Q: What does G0W0@ωB97X-D3(BJ)//ωB97X-D3(BJ) give for gaseous Ru(acac)2 (name: bis(acetylacetonato)ruthenium) (remark: not checked against measurements)?
A: The binding energy of occupied level 25 counted down from the HOMO, degenerate levels counted once is 16.3 eV, the binding energy of occupied level 26 counted down from the HOMO, degenerate levels counted once is 16.6 eV, the binding energy of occupied level 27 counted down from the HOMO, degenerate levels counted once is 17.1 eV, the binding energy of occupied level 28 counted down from the HOMO, degenerate levels counted once is 17.9 eV, the binding energy of occupied level 29 counted down from the HOMO, degenerate levels counted once is 19.2 eV and the binding energy of occupied level 30 counted down from the HOMO, degenerate levels counted once is 22.5 eV.

Q: What does HSE06 give for interstitial oxygen close to the interface between Al2O3 and GaN(0001) (3.8 Å into the amorphous Al2O3 from interface 1, the Ga face, (0001), of GaN against Al2O3, bonded to 2 Al + 1 O at charge 0, bonded to 3 Al at charge -2, Fermi level at the VBM of GaN, against O2 molecules) (remark: one site in one model; not checked against measurements)?
A: The formation energy, charge state 0 is 0.64 eV, the formation energy, charge state -1 is 1.99 eV and the formation energy, charge state -2 is 2.88 eV.

Q: What does r²SCAN give for an O atom (bonded to 4 In; 3.01 Å from the defect) at an O vacancy holding two H (charge 0; as two H on metals; the missing O was bonded to 3 In; nearest metals In at 2.0 Å, In at 2.1 Å, In at 2.2 Å, In at 3.3 Å and Zn at 3.3 Å) in a-In-Zn-O (cation ratio In:Zn = 5:1) (remark: not checked against measurements; a learned potential made the glass; with the core hole its sign may differ)?
A: The initial-state O 1s core-level binding energy shift relative to the O average in the defect-free film is 0.07 eV and the O 1s BE shift (initial state only, same atom, defective minus pristine) is 0.05 eV.

Task: estimate the r²SCAN result for a S-on-N substitution next to a Ga vacancy in gallium nitride (ground-state configuration in each charge state) (remark: not checked against measurements).
Answer: acceptor ionization energy (−1/0) 1.03 eV, pressure derivative of the (0/-1) level position above the valence-band maximum -2 meV/GPa and d[E_C − ε(0/-1)]/dP 37 meV/GPa

Task: estimate the BEEF-vdW on rescaled rev-vdW-DF2 geometries result for substitutional Nb at a site 4.7 Å below the Al(111) surface (remark: the same calculation in rev-vdW-DF2 missed its lab check on pure metals).
Answer: energy to replace one aluminum atom with niobium using the elemental solids as reservoirs -1.19 eV

Task: estimate the rev-vdW-DF2//r2SCAN+rVV10 result for the reaction I* + H* → HI(g) (recombinative desorption) at neighbouring atoms of two dimers in one row (Ge-I and Ge-H) on H-terminated Ge(001)-(2×1) except at the reaction site (2.56 nm² supercell) (remark: r2SCAN+rVV10 missed its lab check on barriers; no saddle was found).
Answer: activation energy 2.22 eV

Q: What does HSE06 give for P on N's site beside a vacancy of N in free-standing monolayer h-BN (remark: depends on the cell's size; not checked against measurements)?
A: The pairing energy (positive means attraction) for neutral pair from neutral constituents is 1.24 eV.

Q: What does HSE06 give for a substitutional Ga atom next to interstitial Cr in silicon (ground-state configuration in each charge state)?
A: The lowest of the three principal elastic dipole components, charge +1, Fermi level pinned to the VBM (positive = lattice dilation) is 4.4 eV, the middle eigenvalue of the elastic dipole tensor, charge state +1, E_F at the valence band maximum (positive for lattice expansion) is 6.8 eV and the maximum principal elastic dipole, charge +1, E_F − E_VBM = 0 (positive for expansion) is 9.7 eV.

Q: What does r2SCAN+rVV10//rev-vdW-DF2 give for the surface reaction SiHI2_ad → SiI2_ad + H_ad on Si-terminated Mo3Si(110) in the presence of 14.8 coadsorbed F per nm² (supercell area of 1.35 nm²) (remark: the same calculation in rev-vdW-DF2 missed its lab check on clean surfaces' barriers; the surface itself rearranges; the layer rearranges into a higher form than its reference, and a lower one may exist; the layer has a lower arrangement that the search missed; may include a further rebuilding of the surface)?
A: The intrinsic activation energy of the surface step, from the adsorbed reactant is 0.40 eV.

Q: What does r2SCAN on HSE06 geometries give for a Mg-on-Hf substitution next to a Si-on-Hf substitution in ferroelectric orthorhombic hafnium oxide (charge -1, spin 1/2, about C1 symmetry, nucleus: Mg with 6 O at 2.03 to 2.40 Å, part of the defect, 2.84 Å from the atom with the most spin) (remark: this charge is never the stable one; the electron may be partly the host's own; the isotropic part lacks core polarization)?
A: The isotropic hyperfine constant a(²⁵Mg) is 0.53 MHz and the axial component b of the ²⁵Mg hyperfine tensor (A_∥ = A_iso + 2b) is -0.14 MHz.

Task: estimate the DD-PBE0 + transition-state theory with r2SCAN prefactors result for H_i defect in amorphous In-Ga-Zn oxide, cation ratio In:Ga:Zn = 1:3:2 (168-atom supercell, sample 1) (remark: a learned potential made the glass; the activation energy is too high, to judge by measurements).
Answer: log10 D (cm²/s) at 100 °C, q = +1 -19.4

Task: estimate the binary-encounter-Bethe (BEB) theory on G0W0 levels//ωB97X-D3(BJ) result for gaseous AlH(NHMe) (name: hydrido(methylamido)aluminium) (remark: this method missed its lab check).
Answer: maximum total electron ionization cross section σ_max 9.69 Å²